Calculated properties

Formula; Space group; Method; Result
LiCePu2S4; P2/m; r2SCAN; resistivity times mean free path along worst axis 275 ×10⁻¹⁶ Ω m²
chromium phosphide CrP2; C2/m; r2SCAN; resistivity times mean free path along worst axis 63.3 ×10⁻¹⁶ Ω m²
MgAg9Zn2 intermetallic; P4/mmm; r2SCAN; resistivity times mean free path along worst axis 9.95 ×10⁻¹⁶ Ω m²
YScGa4 intermetallic; Immm; r2SCAN; resistivity times mean free path along worst axis 19.9 ×10⁻¹⁶ Ω m²
Mo5Pt4 intermetallic; I4/mmm; r2SCAN; resistivity times mean free path along worst axis 12.0 ×10⁻¹⁶ Ω m²
iron germanide Fe3Ge2; P-6m2; r2SCAN; "resistivity times mean free path along worst axis 18.9 ×10⁻¹⁶ Ω m²; spin polarisation of current 62 %"
Hf3Ir5 intermetallic; Cmmm; r2SCAN; resistivity times mean free path along worst axis 19.1 ×10⁻¹⁶ Ω m²
EuTiV2O8; C2; r2SCAN; "resistivity times mean free path along worst axis 333 ×10⁻¹⁶ Ω m²; spin polarisation of current 67 %"
La3Co4Al2 intermetallic; C2/m; r2SCAN; "resistivity times mean free path along worst axis 37.6 ×10⁻¹⁶ Ω m²; spin polarisation of current 47 %"
magnesium ruthenium phosphide Mg2Ru5P3; Cmc2_1; r2SCAN; resistivity times mean free path along worst axis 149 ×10⁻¹⁶ Ω m²
Hf4TiIn intermetallic; C2/m; r2SCAN; "resistivity times mean free path along worst axis 22.9 ×10⁻¹⁶ Ω m²; spin polarisation of current 12 %"
YNiZn intermetallic; Pnma; r2SCAN; resistivity times mean free path along worst axis 37.2 ×10⁻¹⁶ Ω m²
lanthanum technetium silicide LaTcSi; P4/nmm; r2SCAN; resistivity times mean free path along worst axis 27.0 ×10⁻¹⁶ Ω m²
Ca2Ni3Cu intermetallic; R-3m; r2SCAN; resistivity times mean free path along worst axis 13.8 ×10⁻¹⁶ Ω m²
Sc2ZrPd4Ge4; Immm; r2SCAN; resistivity times mean free path along worst axis 24.8 ×10⁻¹⁶ Ω m²
SrAuGa intermetallic; P-6m2; r2SCAN; resistivity times mean free path along worst axis 12.9 ×10⁻¹⁶ Ω m²
copper gold aluminum sulfide Cu2AuAlS4; I-42m; r2SCAN; "resistivity times mean free path along worst axis 21.5 ×10⁻¹⁶ Ω m²; spin polarisation of current 0.0 %"
CaNi2Al intermetallic; P6_3/mmc; r2SCAN; resistivity times mean free path along worst axis 24.8 ×10⁻¹⁶ Ω m²
strontium cobalt germanide SrCoGe2; Cmcm; r2SCAN; resistivity times mean free path along worst axis 59.2 ×10⁻¹⁶ Ω m²
strontium nickel bismuth antimonide Sr2Ni4BiSb3; P-4m2; r2SCAN; resistivity times mean free path along worst axis 41.8 ×10⁻¹⁶ Ω m²
Na2Au2Zn intermetallic; Immm; r2SCAN; resistivity times mean free path along worst axis 22.7 ×10⁻¹⁶ Ω m²
BaZnSi; Pmmm; r2SCAN; resistivity times mean free path along worst axis 59.5 ×10⁻¹⁶ Ω m²
platinum rhodium telluride PtRh2Te2; Ibam; r2SCAN; resistivity times mean free path along worst axis 33.8 ×10⁻¹⁶ Ω m²
PdAu4In; C2/m; r2SCAN; resistivity times mean free path along worst axis 13.6 ×10⁻¹⁶ Ω m²